ruthenium silver fluoride (RuAgF6) (R-3), uniaxial strain ε = -2.4% along [0001]
functional: r²SCAN
net moment: 0.38 μB/atom

ZrPd6Ga intermetallic (Cmmm), Cmmm ordering
functional: PBEsol
remark: doubtful: it relaxed to a cell whose proportions differ from the given one's by over 8%
density of states within about 0.4 eV of the Fermi level: 0.506 states/eV per atom
energy relative to the P4/mmm order: 29.88 meV/atom